2×1-reconstructed Si(100) slab with both atoms of every dimer singly Cl-terminated, F atom (in F5Ta; bonded to Ta; F-Ta 1.87 Å; one of 3 alike) of reacted TaF5 (turned into ClF5Ta (with Cl from the slab, on Si)), coverage 0.85 per nm²
functional: PBEsol ΔSCF on r2SCAN+rVV10 geometries
remark: its lab check passed, but had no case like this; other products may be lower
core-level F 1s binding energy (from the vacuum level of the adsorbate-free surface, calibrated to one measured line): 690.64 eV